{"compound": "CaMg2Bi2", "space_group": "P-3m1", "method": "DFT (LDA)", "remark": "doubtful", "average electron effective mass [m0]": 0.28}
{"compound": "As2 B4 Ga1 N3", "space_group": "R3m", "method": "DFT-PBEsol", "formation energy per atom [eV atom⁻¹]": -0.12}